We ran r2SCAN+D3(BJ)-ATM on CsLuS2O8 (P-3m1, no. 164) and found that its calculated energy band gap is 6.28 eV.
We ran GW (G0W0 from HSE06) on Li2ZrF6 (P-31m) and found that its calculated minimum direct band gap is 11.92 eV.
We ran optPBE-vdW on MgPtCuTl (F-43m) and found that its lowest optical phonon frequency at Γ (imaginary shown as negative) is 66.68 cm^-1.
We ran PET-OMat-S (machine-learned potential) on MgGa2Se2Te2 (P1) and found that its GH is 16.47 GPa, its Young's modulus (Voigt–Reuss–Hill average) is 41.36 GPa, its Poisson's ratio (Voigt–Reuss–Hill average) is 0.256, its isotropic aggregate VP is 3.312 km s⁻¹, its polycrystalline transverse sound velocity is 1.897 km s⁻¹ and its Debye temperature from elastic constants is 202.2 K.
We ran DFT-HSE06 on ordered Mg0.75Zn0.25Te (P-43m, no. 215) and found that its calculated minimum direct band gap is 2.773 eV.
We ran DFT-r2SCAN on LaSn3P4 (Pm-3m, no. 221) (remark: doubtful: the cell and its end members may not have kept one structure) and found that its ΔH_mix relative to SnP (Fm-3m) and LaP (Fm-3m) is 116.6 meV/atom.
When LaMgAg2In2 (P-3m1, no. 164) is calculated with HISS, the atomic volume is 24.1 A^3/atom.
We ran DFT-PBEsol on NbRuIrCo (Pmmm, no. 47) (-0.8% biaxial strain in the (001) plane) (remark: without LO-TO splitting) and found that its ω_max(Γ) is 218 cm^-1.
We ran DFT-PBEsol on In3Al5P6As2 (R3m, no. 160) and found that its atomic volume is 22.8 A^3/atom.
We ran r2SCAN+rVV10 on WO3 (P-421m) (-2.25% biaxial strain in the (100) plane, other dimensions held) (remark: doubtful: the cells may differ in a second way, such as a distortion that only some of them made, so their differences needn't come from the stated change) and found that its calculated minimum direct band gap is 2.067 eV. Measurements on unstrained WO3 (P21/c) find a smallest direct gap of 3.5 eV (direct optical gap, photoelectrochemical).
We ran DFT-HSE06 on TaPd2 (Immm, no. 71) and found that its D(E) averaged from about 0.2 eV below to about 0.2 eV above EF is 0.454 states/eV per atom and its mean Fermi velocity ⟨vF⟩ is 6.071 10⁵ m/s.
When Sn2HfS3Se3 (P3m1) is calculated with rVV10, the atomic volume is 25.1 A^3/atom.
We ran PET-MAD-S 1.6 (machine-learned potential) on CaSr5As4 (P-3m1) and found that its lowest optical phonon frequency at Γ (imaginary shown as negative) is 51.99 cm^-1.
We ran DFT-r2SCAN on Cd5SSeTe3 (R3m, no. 160) (+1.6% uniaxial strain along [0001]) (remark: without LO-TO splitting) and found that its ω_max(Γ) is 266 cm^-1.
When ScMnGe (P-62m, no. 189) is calculated with TPSS (remark: doubtful: it includes the strain energy of another functional's geometry), the enthalpy of formation is -0.56 eV per atom.
We ran DFT (LDA) on PbTiF6 (Fm-3m) and found that its c44 is 4.95 GPa and its Poisson's ratio (Voigt–Reuss–Hill average) is 0.359.